Relaxed structures from a DFT study of one impact of a neutral 25 eV Ar atom on Si(111), with one OH on each top Si atom; incident along the normal, aimed at a point 0.1 Å from the highest Si atom, on a line that passes 0.70 Å from H 2.1 Å above the top and 0.18 Å from O 1.7 Å above the top

They can include metastable forms, forms that only their symmetry keeps from distorting, and reference structures, such as a clean host or a free molecule. Many lattices were held, and may come from another functional. Learned potentials proposed many of the starting structures, and made any amorphous part.

A slab (18 H, 9 O and 72 Si atoms), relaxed in r2SCAN with the first 27 atoms held:
99
Lattice="5.7655 9.9861 0 -11.531 0 0 0 0 27.8" pbc="T T F"
H -9.609 1.11 2
H -5.766 1.11 2
H -1.922 1.11 2
H -7.688 4.439 2
H -3.844 4.439 2
H 0 4.439 2
H -5.766 7.768 2
H -1.922 7.768 2
H 1.922 7.768 2
Si -9.609 1.11 3.495
Si -5.766 1.11 3.495
Si -1.922 1.11 3.495
Si -7.687 4.438 3.495
Si -3.844 4.438 3.495
Si 0 4.438 3.495
Si -5.766 7.767 3.495
Si -1.922 7.767 3.495
Si 1.922 7.767 3.495
Si -7.687 0 4.28
Si -3.844 0 4.28
Si 0 0 4.28
Si -5.766 3.329 4.28
Si -1.922 3.329 4.28
Si 1.922 3.329 4.28
Si -3.844 6.657 4.28
Si 0 6.657 4.28
Si 3.844 6.657 4.28
Si -7.686 0.002 6.628
Si -3.843 0.001 6.628
Si 0 0.001 6.628
Si -5.765 3.331 6.629
Si -1.921 3.33 6.628
Si 1.923 3.33 6.628
Si -3.843 6.659 6.628
Si 0.001 6.659 6.629
Si 3.844 6.659 6.628
Si -7.686 2.218 7.412
Si -3.842 2.218 7.411
Si 0.001 2.217 7.412
Si -5.764 5.547 7.412
Si -1.922 5.546 7.413
Si 1.924 5.546 7.412
Si -3.842 8.875 7.412
Si 0.001 8.876 7.413
Si 3.845 8.875 7.412
Si -7.686 2.221 9.765
Si -3.841 2.222 9.764
Si 0.002 2.221 9.764
Si -5.764 5.549 9.764
Si -1.92 5.55 9.765
Si 1.924 5.55 9.764
Si -3.841 8.879 9.764
Si 0.002 8.878 9.765
Si 3.845 8.878 9.764
Si -9.607 1.109 10.549
Si -5.763 1.108 10.546
Si -1.92 1.108 10.549
Si -7.685 4.438 10.548
Si -3.841 4.437 10.549
Si 0.002 4.437 10.547
Si -5.763 7.766 10.546
Si -1.919 7.766 10.549
Si 1.924 7.766 10.548
Si -9.606 1.083 12.902
Si -5.763 1.083 12.897
Si -1.919 1.083 12.902
Si -7.685 4.412 12.901
Si -3.842 4.412 12.901
Si 0.002 4.411 12.899
Si -5.763 7.741 12.898
Si -1.92 7.741 12.902
Si 1.924 7.741 12.901
Si -9.606 3.294 13.673
Si -5.763 3.292 13.672
Si -1.919 3.294 13.673
Si -7.684 6.622 13.672
Si -3.841 6.622 13.672
Si 0.003 6.62 13.672
Si -5.762 9.95 13.673
Si -1.918 9.951 13.672
Si 1.924 9.951 13.673
O -9.604 3.177 15.34
O -5.763 3.166 15.339
O -1.921 3.175 15.34
O -7.682 6.505 15.34
O -3.842 6.505 15.339
O 0.006 6.495 15.339
O -5.759 9.823 15.34
O -1.916 9.834 15.34
O 1.922 9.833 15.34
H -7.661 0.698 15.811
H -3.846 0.697 15.812
H 0.014 0.683 15.818
H -5.762 4.013 15.816
H -1.917 4.025 15.812
H 1.928 4.026 15.813
H 0.013 7.342 15.816
H -3.85 7.354 15.813
H 3.868 7.355 15.812

A slab after an impact (18 H, 9 O and 72 Si atoms), relaxed in r2SCAN with the first 27 atoms held:
99
Lattice="5.7655 9.9861 0 -11.531 0 0 0 0 27.8" pbc="T T F"
H -9.609 1.11 2
H -5.766 1.11 2
H -1.922 1.11 2
H -7.688 4.439 2
H -3.844 4.439 2
H 0 4.439 2
H -5.766 7.768 2
H -1.922 7.768 2
H 1.922 7.768 2
Si -9.609 1.11 3.495
Si -5.766 1.11 3.495
Si -1.922 1.11 3.495
Si -7.687 4.438 3.495
Si -3.844 4.438 3.495
Si 0 4.438 3.495
Si -5.766 7.767 3.495
Si -1.922 7.767 3.495
Si 1.922 7.767 3.495
Si -7.687 0 4.28
Si -3.844 0 4.28
Si 0 0 4.28
Si -5.766 3.329 4.28
Si -1.922 3.329 4.28
Si 1.922 3.329 4.28
Si -3.844 6.657 4.28
Si 0 6.657 4.28
Si 3.844 6.657 4.28
Si -9.611 2.348 6.316
Si -5.747 3.332 6.631
Si -1.923 3.324 6.632
Si -7.661 6.638 6.638
Si -3.836 6.649 6.648
Si -0.007 6.629 6.64
Si -1.885 9.909 6.646
Si 5.705 9.895 6.648
Si 1.915 9.962 6.642
Si -1.918 5.527 7.446
Si -3.851 8.87 7.437
Si -7.555 2.094 7.477
Si -0.119 2.071 7.485
Si -3.835 2.192 7.463
Si -5.752 5.533 7.45
Si 0.021 8.817 7.459
Si 3.804 8.814 7.465
Si 1.945 5.77 7.573
Si 1.945 3.565 8.273
Si -3.835 2.252 9.832
Si -5.749 5.573 9.812
Si -1.92 5.57 9.806
Si -3.846 8.925 9.796
Si 0.001 8.94 9.826
Si 3.834 8.943 9.837
Si -7.765 2.335 9.853
Si 0.067 2.312 9.851
Si 1.935 5.835 9.905
Si -5.766 7.8 10.539
Si -1.924 7.795 10.541
Si -5.807 1.183 10.581
Si -1.879 1.175 10.619
Si -3.832 4.462 10.647
Si -7.721 4.58 10.628
Si 0.061 4.566 10.59
Si -9.611 1.117 10.712
Si 1.917 7.986 10.822
Si -5.837 1.152 12.933
Si 0.331 4.595 12.928
Si -5.78 7.675 12.865
Si -1.932 7.679 12.87
Si -1.858 1.161 12.98
Si -3.831 4.385 13.025
Si -7.997 4.6 12.975
Si -9.615 0.872 13.095
Si 1.909 7.99 13.195
O 1.929 4.151 13.284
Si -5.994 3.354 13.737
Si -1.648 3.378 13.745
Si -3.86 6.617 13.718
Si -1.85 9.824 13.746
Si -3.856 0.251 13.832
H -9.627 2.181 13.787
Si -0.002 6.731 13.791
Si 3.825 6.749 13.812
Si -5.839 9.816 13.752
O -5.964 3.161 15.406
O -1.586 3.319 15.415
O -3.891 6.644 15.386
O -0.258 6.552 15.434
O -5.961 9.553 15.416
O -1.695 9.585 15.405
O -3.881 0.406 15.495
O -7.464 6.661 15.461
H -4.027 1.314 15.813
H -1.345 4.167 15.831
H -7.119 7.489 15.843
H -4.083 7.512 15.784
H -7.071 0.345 15.891
H -0.508 0.331 15.93
H -6.087 3.984 15.912
H -0.618 7.352 15.859
